tetragonal Ta4VMo (101) (P4/mmm, no. 123) (12.1 Å thick film) was studied in hybrid DFT (HSE06), where its work function equals 3.75 eV.

Within DFT (r2SCAN), orthorhombic Ge3Si (Pmc21, no. 26) is found to have a calculated widest gap near the Fermi level of 0.393 eV and a calculated gap between filled and empty levels of 0.393 eV.

orthorhombic Y2PdCuAl4 (010) (Amm2, no. 38) (10.6 Å thick film) was studied in DFT (r2SCAN), where its work function equals 4.04 eV.

A neutral vacancy on the Pd sublattice (VPd) in tetragonal PtPdSi (P4/nmm, no. 129) (pure-element reservoirs, 24-atom supercell) was studied in hybrid DFT (HSE06) (remark: doubtful: it includes the strain energy of another functional's geometry), where its defect formation energy equals 2.05 eV.